First-principles data

Q: What does PBEsol on r²SCAN geometries give for interstitial Ta in TiSi2 (Cmcm) (remark: not checked against measurements; it pushes an atom of Ti off its site)?
A: The solution energy (against bulk Ta) is 4.83 eV.